{"formula": "GeSb2Te4", "case": "atomically thin sheet", "xc": "LDA", "remark": "doubtful", "IP [eV]": 5.22}
{"formula": "ordered Bi2S1.5Te1.5", "case": "atomically thin sheet", "xc": "PBE+D3(BJ)", "IP [eV]": 5.44}
{"formula": "CdH2O2", "case": "atomically thin sheet", "xc": "HSE06", "IP [eV]": 5.42}
{"formula": "ordered PdTe0.5Se0.5S", "case": "atomically thin sheet", "xc": "PBEsol", "remark": "doubtful", "IP [eV]": 5.29}
{"formula": "GeSSe", "case": "atomically thin sheet, +2% biaxial strain in its plane", "xc": "HSE06", "remark": "doubtful", "IP [eV]": 6.79}
{"formula": "GeP", "case": "atomically thin sheet", "xc": "r²SCAN+D3(BJ)", "IP [eV]": 5.86}
{"formula": "Bi2AsSb3Se4Te5", "case": "atomically thin sheet, +2.4% uniaxial strain along a shortest lattice vector", "xc": "LDA", "remark": "doubtful", "IP [eV]": 5.24}
{"formula": "CdSe", "case": "atomically thin sheet", "xc": "LDA", "remark": "doubtful", "IP [eV]": 5.42}